First-principles data

crystal & symmetry & functional & mean interband ε2 from 800 to 2500 nm \\
\hline
ZrPtAl2 & Pnma & DFT (r2SCAN) & 29 \\
ordered Hf$_{0.5}$Zr$_{0.5}$Ag$_2$ & P4/mmm & DFT (r2SCAN) & 28 \\
Pt$_4$Cu$_3$ & C2/m & DFT (r2SCAN) & 73 \\
La2IrCu & Amm2 & DFT (r2SCAN) & 23 \\
Nb2AuB2 & Cmmm & DFT (r2SCAN) & 30 \\
ScNiRhAu & Pmmm & DFT (r2SCAN) & 23 \\
Co$_3$Ni & Pmmn & DFT (r2SCAN) & 35 \\
Nb$_2$Ga & I4/mcm & DFT (r2SCAN) & 38 \\
Pt2HfIn & P63/mmc & DFT (r2SCAN) & 16 \\
BaIrZn$_3$ & Imma & DFT (r2SCAN) & 15 \\
Ag$_6$Sn & R$\bar{3}$m & DFT (r2SCAN) & 28 \\
Y$_3$IrAl$_3$Sn$_2$ & P$\bar{6}$2m & DFT (r2SCAN) & 11 \\
NbFe6Ge6 & P6/mmm & DFT (r2SCAN) & 34 \\
MoPt3Si4 & Pnma & DFT (r2SCAN) & 19 \\
NiRhCu$_2$ & C2/m & DFT (r2SCAN) & 50 \\
Rh$_2$CrSn & P4/mmm & DFT (r2SCAN) & 39 \\
CaCuAgSi$_2$ & I$\bar{4}$m2 & DFT (r2SCAN) & 16 \\
Mg$_4$NbPd$_5$ & P4/mmm & DFT (r2SCAN) & 41 \\
TiRh$_5$Al$_4$ & P4/mmm & DFT (r2SCAN) & 32 \\
La$_{10}$Ge$_4$N$_3$ & I4/mmm & DFT (r2SCAN) & 19 \\
LaRuSn$_2$ & Cmcm & DFT (r2SCAN) & 23 \\
hexagonal Laves phase ZrAl$_2$ & - & DFT (r2SCAN) & 40 \\
Ti$_2$SiP$_3$ & P$\bar{4}$m2 & DFT (r2SCAN) & 17 \\
ThRh2Ge2 & I4/mmm & DFT (r2SCAN) & 29 \\